* amorphous InGaZnO4 of low density (5.53 g/cm³), In atom (bonded to 5 O; 2.70 Å from the defect) at interstitial H (charge -1; as a hydroxyl; nearest metals Ga at 2.4 Å, In at 2.6 Å, In at 2.7 Å, Ga at 2.7 Å and Ga at 2.9 Å): LAK on r2SCAN geometries (remark: such values missed their lab check, which had only other elements; a learned potential made the glass; metals trap two of the electrons, and in HSE06 such forms are almost never as stable as charge +1) indium-115 quadrupolar coupling C_Q 193 MHz
* α-cristobalite SiO2(101) with 4.9 single silanols per nm², reaction O-SiMe2(NMe2)* + H2 → O-SiHMe2* + HNMe2 (co-reactant's ligand exchange; following O-H* + SiMe2(NMe2)2 → O-SiMe2(NMe2)* + HNMe2; the grafted Si is bonded to one O of the surface), 1.63 nm² cell: transition-state theory on HSE06-D3(BJ)//r2SCAN+rVV10 (remark: r2SCAN+rVV10 missed its lab check on barriers) log10(rate/s⁻¹) per free site from the gas at 1 Torr, 100 °C -23.3, log10(rate/s⁻¹) per free site from the gas at 1 Torr, 200 °C -17.6, log10(rate/s⁻¹) per free site from the gas at 1 Torr, 300 °C -13.9, log10(rate/s⁻¹) per free site from the gas at 1 Torr, 400 °C -11.3